First-principles data

| Compound | Space group | expt. | Method | Modulus of rigidity [GPa] | Modulus of elasticity [GPa] | Poisson's ratio (μ) | Mass per unit volume [g/cm³] | K [GPa] | Ranganathan–Ostoja-Starzewski anisotropy index |
|---|---|---|---|---|---|---|---|---|---|
| Y4RhIr2 | #166 | - | r2SCAN meta-GGA | 40.8 | 108 | 0.33 | 8.92 | 105 | 1.1 |
| DyBi2O4Br | #123 | - | r2SCAN meta-GGA | 42.2 | 107 | 0.26 | 8.65 | 67.0 | 1.5 |
| Y6MgSi2S14 | #143 | Y6MgSi2S14 (hexagonal, P63): density = 3.745 g/cm³ (single crystal, calculated from X-ray cell) | r2SCAN meta-GGA | 37.0 | 94.7 | 0.28 | 3.68 | 71.9 | 0.63 |
| SrLaPt4 | F-43m | - | r2SCAN meta-GGA | 56.0 | 149 | 0.33 | 14 | 144 | 0.19 |
| SrMg3TiN4 | #8 | - | r2SCAN meta-GGA | 67.8 | 170 | 0.25 | 3.64 | 114 | 0.16 |
| Ag2Au3In | #65 | - | r2SCAN meta-GGA | 17.2 | 49.1 | 0.43 | 14.1 | 115 | 3.4 |
| HfZr3N | #8 | - | r2SCAN meta-GGA | 60.2 | 156 | 0.30 | 8.00 | 126 | 0.36 |
| CrSbS3 | #62 | - | r²SCAN+rVV10 | 32.5 | 79.9 | 0.23 | 4.41 | 46.9 | 0.70 |
| LaMg3Sb3 | #148 | - | r²SCAN+rVV10 | 26.7 | 66.4 | 0.24 | 4.44 | 42.9 | 0.28 |
| MgTi2FeIr2Ga2 | P-4m2 | - | r2SCAN meta-GGA | 67.7 | 179 | 0.32 | 10.1 | 170 | 2.5 |
| Sc6Ru7Ga16 | #225 | - | r2SCAN meta-GGA | 60.9 | 158 | 0.30 | 7.42 | 132 | 1.9 |
| RhTeS | #198 | - | r2SCAN meta-GGA | 53.5 | 138 | 0.29 | 7.55 | 111 | 0.27 |
| LaMgCuP2 | P3m1 | - | r2SCAN meta-GGA | 46.3 | 117 | 0.26 | 4.65 | 80.2 | 0.11 |
| CaY2PtO6 | #14 | - | r2SCAN meta-GGA | 58.1 | 154 | 0.33 | 6.68 | 146 | 0.70 |
| Sr2GaVO6 | #225 | - | r2SCAN meta-GGA | 109 | 273 | 0.25 | 5.72 | 185 | 0.14 |
| Rb2NaTlF6 | Fm-3m | - | r2SCAN meta-GGA | 22.3 | 56.9 | 0.28 | 5.01 | 42.4 | 0.35 |